DFT results

Compound  Symmetry  Functional  Remark  Maximum zone-center phonon frequency (no LO-TO splitting) [1/cm]
Nb$_2$W$_8$Mo  C2/m  DFT (PBEsol)  without LO-TO splitting  269